{"compound": "molybdenum", "space_group": "Im-3m", "system": "defect pair of silicon and off-center fluorine, each replacing one molybdenum atom,, 108-site supercell, 3.34 Å apart, on lattice sites 2.73 Å apart, sharing 1 host neighbour, F beside 5 Mo", "method": "DFT (r2SCAN)", "shortest F-Mo interatomic distance [Å]": 2.19, "displacement of F from the ideal lattice site [Å]": 1.04}